Simulation summary

Cr3Pt3Au2 in Cmmm by r2SCAN (remark: not the ground state) -> density of states within about 0.4 eV of the Fermi level 0.715 states/eV per atom, spin polarisation near the Fermi level 59.97 %, shear modulus (Hill average) 57.10 GPa, Young's modulus (Hill average) 154.3 GPa, largest spin moment on one atom 3.643 μB, Poisson's ratio (Hill average) 0.351